DFT results

r²SCAN predicts that NbNi9Sn2 (P4/mmm) has a shear modulus of 90.1 GPa, a Young's modulus of 235 GPa, a Poisson ratio of 0.30, a density of 9.60 g/cm³, a hydrostatic bulk modulus of 198 GPa and a universal anisotropy index of 0.30.

r²SCAN gives Sc5Co2Bi (I4/mcm) a states at the Fermi level of 0.45 per eV per atom.

r2SCAN+rVV10 gives Cs2AmCl6 (I4/mmm) a nearest neighbours (Am–Cl) of 2.57 Å and a nearest neighbours (Cs–Cl) of 3.68 Å.

r²SCAN predicts that MnTiN2 (I41/amd) has a magnetisation of 1.13 T and a spin polarisation at Fermi level of -13 %.

r²SCAN predicts that Ta5Si3B (P63/mcm) has a nearest neighbours (Ta–B) of 2.29 Å, a nearest neighbours (Ta–Ta) of 2.63 Å and a nearest neighbours (Ta–Si) of 2.65 Å.

r²SCAN predicts that Y4O4S3 (Amm2) has a formation energy of -3.2 eV/atom.

r2SCAN+U predicts that SrCaNiF6 (P-31c) has a bulk modulus of 67 GPa.

r2SCAN + spin-orbit coupling predicts that Cs2LiScBr6 (R-3m) has a valence spin splitting of 0.00 meV, a valence spin splitting coefficient α of 0.00 eV Å, a conduction spin splitting of 0.00 meV and a conduction spin splitting coefficient α of 0.00 eV Å.

r²SCAN predicts that ordered Ag2Te0.5S0.5 (C2/c) has an electrons per atom (filled shells, Ag 4d) of 9.9, a band centre from the Fermi level (filled shells, Ag 4d) of -4.45 eV, an electrons per atom (filled shells, Te 5s) of 1.9, a band centre from the Fermi level (filled shells, Te 5s) of -11.88 eV, an electrons per atom (filled shells, Te 5p) of 4.8 and a band centre from the Fermi level (filled shells, Te 5p) of -3.28 eV.

r²SCAN predicts that Mg3Al8 (C2/m) has an absorption of a small sphere in water (400 to 700 nm) of 3.8 μm²/μm³ and an absorption of a small sphere in water (700 to 1350 nm) of 1.4 μm²/μm³.

r²SCAN gives Ag2SO4 (Fd-3m) an electron effective mass of 0.47 m_e.

r2SCAN+U predicts that LiMo2(PO4)3 (P-1) has an energy above hull of 6 meV/atom and a density of 3.41 g/cm³.

r²SCAN gives AgMg2WO6 (P21/c) an electron mass (at 4° from a) of 1.4 m_e, an electron mass (along b) of 2.3 m_e and an electron mass (at 4° from the normal to the ab plane) of 17 m_e.

r²SCAN predicts that La3NiWO6S3 (P63/m) has a states at Fermi level with spin-orbit coupling of 0.09 per eV per atom and a cohesive energy with spin-orbit coupling of 6.20 eV/atom.

r²SCAN gives SrAgZn11 (C2/m) an interband ε2 (0.5 eV) of 111, an interband ε2 (0.75 eV) of 71, an interband ε2 (1 eV) of 48, an interband ε2 (1.25 eV) of 35, an interband ε2 (1.5 eV) of 36 and an interband ε2 (2 eV) of 26.

r²SCAN gives Sr2FeTcO6 (I4/m) a mean spins with what they induce (Fe) of 2.99 μB.